Simulation summary

With MACE-MPA-0 (machine-learned potential), we obtain for cubic Pd7Ga in Fm-3m, No. 225 a ΔE_f of -0.23 eV per atom.
With HSE06, we obtain for rhombohedral HgZn5S4Te2 in R3, No. 146 a ΔE_f of -0.70 eV per atom.
With r²SCAN+rVV10, we obtain for tetragonal HfNI in P4/nmm, No. 129 a ΔE_f of -1.70 eV per atom.
With r2SCAN, we obtain for half-Heusler HfIrSb in F-43m, No. 216 a ΔE_f of -1.07 eV per atom.
With PET-MAD-S 1.6 (machine-learned potential), we obtain for tetragonal SrAg2Ga2 in I4/mmm, No. 139 (remark: doubtful: it relaxed to a cell whose proportions differ from the given one's by over 8%) a ΔE_f of -0.37 eV per atom.
With PBEsol, we obtain for orthorhombic Pr2Co3CuB4 in C222, No. 21 a ΔE_f of -0.39 eV per atom.
Calculations on Li4OBr2 in I4/mmm with RPA@r²SCAN yield a ΔE_f of -1.93 eV per atom.
With PBEsol, we obtain for tetragonal Cu2CoSiSe4 in I-42m, No. 121 a ΔE_f of -0.21 eV per atom.
With RPA@r²SCAN, we obtain for orthorhombic RhB2 in Pmmn, No. 59 a ΔE_f of -0.05 eV per atom.
With r²SCAN+D3(BJ), we obtain for Sn3S2Se4 in P-3m1 a ΔE_f of -0.49 eV per atom.
With PBEsol, we obtain for tetragonal LiBaN in P42/mmc, No. 131 a ΔE_f of -0.46 eV per atom.
With r2SCAN, we obtain for hexagonal KBC in P-6m2, No. 187 a ΔE_f of 0.12 eV per atom.